Computed values

tetragonal K2SrSnS4 (space group No. 121) (-1.5% (001) biaxial strain) was studied in WC, where its elastic strain energy equals 2.212 meV per atom and its avg. in-plane stress (+ = tension) equals -0.819 GPa.
K2NiF4-type Rb2MgF4 (space group I4/mmm) (+3% uniaxial strain along [100]) was studied in DFT (LDA), where its elastic strain energy equals 3.590 meV per atom and its uniaxial tensile stress (negative in compression) equals 2.488 GPa.
Within CHGNet 0.3.0 (machine-learned potential), cubic ordered PtAl0.25Ga0.75Ge (space group No. 215) (+1% [001] uniaxial strain) is found to have an elastic strain energy of -0.022 meV per atom and a uniaxial tensile stress (negative in compression) of -0.134 GPa.
Within DFT-PBEsol, Ga3AlPAs3 (space group Amm2) (-0.75% biaxial strain in the (001) plane) is found to have an elastic strain energy of 0.935 meV per atom and an avg. in-plane stress (+ = tension) of -0.914 GPa.
Within DFT (r2SCAN), YAgSeS (space group P3m1) (+0.5% biaxial strain in the (0001) plane) is found to have an elastic strain energy of 0.391 meV per atom and an avg. in-plane stress (+ = tension) of 0.506 GPa.
Within MACE-MPA-0 (machine-learned potential), Ti2ZnN (space group P63/mmc) (+1.2% uniaxial strain along [1-100]) is found to have an elastic strain energy of 1.252 meV per atom and a uniaxial tensile stress (negative in compression) of 2.498 GPa.
Within DFT (r2SCAN), YVO4 (space group I41/amd) (+0.5% uniaxial strain along [001]) is found to have an elastic strain energy of 0.248 meV per atom and a uniaxial tensile stress (negative in compression) of 1.316 GPa.
Within vdW-DF, hexagonal LaAuSn (space group No. 186) (+2% biaxial strain in (0001), no Poisson relaxation) is found to have an elastic strain energy of 11.26 meV per atom and an avg. in-plane stress (+ = tension) of 2.890 GPa.
tetragonal AgAlSiS4 (space group No. 82) (+0.5% (001) biaxial strain) was studied in DFT (r2SCAN), where its elastic strain energy equals 0.129 meV per atom and its avg. in-plane stress (+ = tension) equals 0.183 GPa.
Within DFT-PBEsol, trigonal MgBeZnSe3 (space group No. 156) (shear strain of +2.4% between the [1-100] and [0001] directions) is found to have an elastic strain energy of 0.652 meV per atom and a shear component of the stress tensor of 0.397 GPa.
wurtzite SiC (shear strain of +1.2% between the [11-20] and [1-100] directions) was studied in Tersoff (force field), where its elastic strain energy equals 0.969 meV per atom and its shear component of the stress tensor equals 2.567 GPa.
tetragonal MgZn2O3 (space group No. 119) (-1% (001) biaxial strain) was studied in rigid-ion Morse (force field), where its elastic strain energy equals 0.571 meV per atom and its avg. in-plane stress (+ = tension) equals -0.795 GPa.